Simulation summary

the nitrogen-on-oxygen substitutional defect in amorphous indium-gallium-zinc oxide (In:Ga:Zn molar ratio of 3:1:1) (at an O site originally bonded to Ga at 1.85 Å, Ga at 1.95 Å, In at 2.16 Å) was studied in HISS (remark: a learned potential made the glass; not checked against measurements, and a related check on crystals missed; a single hole may be bound too weakly; one site in one model), where its defect correlation energy U_eff equals 0.49 eV. an H atom in an interstitial position near the boundary between nitrided SiO2 and 4H-SiC polar faces (3.5 Å into the amorphous SiO2 from interface 1, the Si face, (0001), of 4H-SiC against nitrided SiO2, bonded to 1 C at charge +1, bonded to 1 Si at charge -1) was studied in r²SCAN (remark: one site in one model; its depth differs with its charge; the same calculation in HSE06 missed its lab check), where its effective Hubbard correlation energy U of the defect at charge 0 equals -3.24 eV. N on O's site in amorphous In-Ga-Zn oxide (In:Ga:Zn = 2:2:1) (at an O site originally bonded to Ga at 1.86 Å, In at 2.09 Å, In at 2.23 Å) was studied in HSE (remark: a learned potential made the glass; not checked against measurements, and a related check on crystals missed; a single hole may be bound too weakly; one site in one model; includes a lasting rearrangement of the glass), where its defect correlation energy U_eff equals 0.34 eV. N on O's site in amorphous In-Zn oxide (In:Zn = 1:5) (at an O site originally bonded to Zn at 1.94 Å, In at 2.09 Å, In at 2.25 Å) was studied in HSE (remark: a learned potential made the glass; not checked against measurements, and a related check on crystals missed; a single hole may be bound too weakly; one site in one model; may include the glass's own relaxation), where its defect correlation energy U_eff equals -0.86 eV. oxygen interstitial defect in a-Ga-Zn-O, Ga/Zn = 2/1 (at a site where it rests at charge 0 as a peroxide ion, with O bonded to Ga at 1.94 Å, Ga at 1.96 Å, and O bonded to Ga at 1.89 Å, Zn at 2.33 Å) was studied in HSE (remark: a learned potential made the glass; not checked against measurements, and a related check on crystals missed; a single hole may be bound too weakly; one site in one model), where its defect correlation energy U_eff equals 0.01 eV. V_O defect in the interface region of a-HfO2 on a-In2O3 (6.5 Å into the amorphous In2O3 from interface 2, at a site bonded to 4 In) was studied in HISS (remark: one site in one model; not converged with the cell's size; a lower structure may be missing; the same calculation in HSE06 missed its lab check), where its effective Hubbard correlation energy U of the defect at charge +1 equals -0.73 eV. the molecular O2 interstitial defect in amorphous InZnO (In/Zn = 1/3) (at a site beside a void where it rests at charge 0 as a triplet O2 molecule, with O bonded to no metal, and O bonded to no metal) was studied in DD-PBE0 (remark: a learned potential made the glass; not checked against measurements, and a related check on crystals missed; one site in one model), where its defect correlation energy U_eff equals -0.07 eV. a vacant Si site near the boundary between Si3N4 and a Si(001) substrate (9.3 Å into the Si from interface 2, at a site bonded to 4 Si) was studied in TASK (remark: one site in one model; a nearby site is lower; a lower state of another sort isn't counted; the same calculation in HSE06 missed its lab check), where its effective Hubbard correlation energy U of the defect at charge +1 equals 0.03 eV. Within r²SCAN, interstitial O in amorphous In-Ga-Zn-O with an In:Ga:Zn atomic ratio of 1:4:1 (at a site where it rests at charge 0 as a peroxide ion, with O bonded to Ga at 2.06 Å, In at 2.26 Å, Zn at 2.29 Å, and O bonded to Ga at 1.97 Å, In at 2.17 Å) (remark: a learned potential made the glass; not checked against measurements, and a related check on crystals missed; a single hole may be bound too weakly; one site in one model) is found to have a defect correlation energy U_eff of -0.83 eV. Within HISS, an O vacancy near the interface of amorphous HfO2 on amorphous InGa3Zn2O8 (0.7 Å into the amorphous InGa3Zn2O8 from interface 1, at a site bonded to 1 Ga + 1 Hf + 1 Zn) (remark: one site in one model; a nearby site is lower; a lower state of another sort isn't counted; includes a wider rearrangement of the stack; not converged with the cell's size; a lower structure may be missing; the same calculation in HSE06 missed its lab check) is found to have an effective Hubbard correlation energy U of the defect at charge +1 of -1.52 eV. Within HISS, an interstitial O2 molecule in a-InGaZnO of composition In:Ga:Zn = 1:1:4 (mean over sites beside voids) (remark: a learned potential made the glass; not checked against measurements, and a related check on crystals missed) is found to have a defect correlation energy U_eff of 0.51 eV. interstitial H near the interface of SiO2 on Si(110) (5.2 Å into the amorphous SiO2 from interface 2, bonded to 1 O at charge +1, bonded to 1 Si at charge -1) was studied in r²SCAN (remark: one site in one model; a lower state of another sort isn't counted; its depth differs with its charge; the same calculation in HSE06 missed its lab check), where its effective Hubbard correlation energy U of the defect at charge 0 equals -1.22 eV.